r2SCAN+D3(BJ) run on orthorhombic MoW2NbS8 (Imm2), substitutional Sb impurity at the W site, 1 out of 4 finished: density of states within about 0.4 eV of the Fermi level = 0.354 states/eV per atom
hybrid DFT (HSE06) run on SrGa2Al (Pnma), (001) surface, 11.4 Å film (remark: doubtful: it includes the strain energy of another functional's geometry) finished: surface energy = 0.86 J/m²